At the LDA level, BaZn2AsSb [P4/nmm, No. 129] shows a wavenumber of the lowest-lying optical phonon at the Brillouin zone centre (negative if imaginary) of 58.43 1/cm.
At the vdW-DF-cx level, SbVO4 [I4_1md, No. 109] (remark: doubtful: the moment doesn't fit the electron count, so bands are partly filled on this k-mesh) shows a highest spin moment of any atom of 1.769 Bohr magnetons.
At the HSE level, a neutral V-on-P antisite in a sheet of VPO5 (28-atom cell) shows an EA of 5.52 eV.
At the GGA-PBEsol level, a neutral Se-site vacancy (site 2 of 2) in ScSe [P6_3/mmc, No. 194] (32 atoms/cell) shows a density of states within about 0.4 eV of the Fermi energy of 0.500 states/eV per atom.
According to HSE, GaAl3P2As2 [P-4m2, No. 115] has a calculated largest energy gap near the Fermi level of 2.186 eV and a calculated ε(lowest unoccupied) − ε(highest occupied) of 2.186 eV.
According to MACE-MPA-0 (machine-learned potential), ZrTiO4 [P-42_1m, No. 113] has an atomic volume of 12.0 Å^3/atom.
According to HSE, an I-for-Se substitution (next to 3 Cd and 1 Zn) in Cd3Zn5S5Se3 [Pm, No. 6] (1/6 substitution) has a calculated largest energy gap near the Fermi level of 2.084 eV and a calculated ε(lowest unoccupied) − ε(highest occupied) of 0.000 eV.
At the AM05 level, Pt substituting for Ir in Mo2Ir3Rh3 [P-6m2] (1 in 9) shows a density of states within about 0.4 eV of the Fermi energy of 0.776 states/eV per atom.
At the MACE-MPA-0 (machine-learned potential) level, TaCoCuAl [F-43m, No. 216] shows a ΔH_f of -0.26 eV atom⁻¹.
At the r²SCAN level, a film, in (110) orientation, of MgZrPd2 (about 9 Å thick, with gallium in place of the outermost magnesium) (remark: doubtful) shows a density of states within about 0.2 eV of the Fermi energy of 0.585 states/eV per atom.
At the r²SCAN level, a neutral Cl vacancy in RbCdInCl6 [P312] (27-atom cell) shows a net spin magnetic moment per cell of 1 Bohr magnetons and a highest spin moment of any atom of 0.307 Bohr magnetons.
At the HISS+SOC level, Y2Sb [I4/mmm, No. 139] shows a density of states within about 0.2 eV of the Fermi energy of 0.822 states/eV per atom.
According to TASK, a two-dimensional crystal of Ga6Te5Se [Cm, No. 8] (2-layer) (remark: doubtful) has an ionization potential (IP) of 5.07 eV.
According to r²SCAN, the IrPdGe2(100) surface [Pmn2_1, No. 31] (7.3-Å-thick slab) has an electron work function of 4.69 eV.
According to SevenNet-l3i5 (machine-learned potential), ScInGaAlAs4 [Pm, No. 6] has a ΔH_f of -0.46 eV atom⁻¹.
At the r2SCAN+SOC level, an In-for-Ga substitution in SrAu2ZnGa [I-4m2, No. 119] (1/5 substitution) shows a density of states within about 0.4 eV of the Fermi energy of 0.429 states/eV per atom.
At the HISS level, a Co-for-Cu substitution in CuInSiTe4 [I-4, No. 82] (1/5 substitution) (remark: doubtful: the step to a band edge, which was taken from another method's bands, may not hold here) shows a calculated largest energy gap near the Fermi level of 1.727 eV.
According to r²SCAN, Zr2Cu2Ga3 [P21/m] has a density of states within about 0.4 eV of the Fermi energy of 0.343 states/eV per atom.
According to MACE-MPA-0 (machine-learned potential), Ba2SrAg [Pnma, No. 62] has a bulk modulus of 13 GPa.
According to GGA-PBEsol, the RuRh4Al5(110) surface [P4/mmm, No. 123] (4.2-Å-thick slab) has an electron work function of 4.85 eV.
According to GGA-PBEsol, Rb2TeN2 [C2/c, No. 15] has a length of lattice vector a of 10.41 Å, a lattice parameter b of 6.002 Å and a cell parameter along the c axis of 10.41 Å.
At the HSE level, neutral interstitial Mg in MgPb3SnS5 [Cm, No. 8] (30 atoms per supercell, pure elements as reference) shows a ΔE_f of 0.09 eV.
At the r2SCAN+rVV10 level, the RbTiSe2(001) surface [C2/c, No. 15] (5.5-Å-thick slab) shows an EA of 3.98 eV.
According to r²SCAN, the LaRu2GeSi(100) surface [I4mm, No. 107] (4.2-Å-thick slab) has a density of states within about 0.2 eV of the Fermi energy of 0.779 states/eV per atom.